Calculated properties

r2SCAN + a wind-force scattering model gives the jump of one matrix aluminum atom into an adjacent vacant aluminum site in cubic Al₃Lu [Pm3̄m] (2.94 Å jump with fractional vector 0.5, 0, 0.5) (remark: this method missed its lab check; its sign is often wrong in transition metals) an electron-wind coefficient K = Z*_wind ρ for current along the jump (negative for a push along the electron flow) of -98 μΩ cm.
LAK + a wind-force scattering model gives the jump of one matrix copper atom into an adjacent vacant copper site in trigonal Cu₂Al₃ [P3̄m1] (4.1 Å jump with fractional vector 1, 1, 0) (remark: the same calculation in r2SCAN missed its lab check; the jump passes through an intermediate minimum) an electron-wind coefficient K = Z*_wind ρ for current along the jump (negative for a push along the electron flow) of -83 μΩ cm.
PBEsol + a wind-force scattering model predicts that the jump of one solute Nb atom into a neighboring Mo vacancy in Mo [Im-3m] (2.73 Å jump with fractional vector 0.5, 0.5, 0.5) (remark: the same calculation in r2SCAN missed its lab check; its sign is often wrong in transition metals) has an electron-wind coefficient K = Z*_wind ρ for current along the jump (negative for a push along the electron flow) of 80 μΩ cm.
r2SCAN + a wind-force scattering model gives the jump of one matrix molybdenum atom into an adjacent vacant molybdenum site in monoclinic Al₈Mo₃ [C2/m] (3.68 Å jump with fractional vector 0.09, 0, -0.34, from the 2a Mo site to the 4i Mo site, cell with β = 101°) (remark: this method missed its lab check; the scattering model may not suit this case; may be far off, as the crystal has few carriers; another atom leaves its site on the way; the calculated sign isn't robust; its sign is often wrong in transition metals) an electron-wind coefficient K = Z*_wind ρ for current along the jump (negative for a push along the electron flow) of 612 μΩ cm.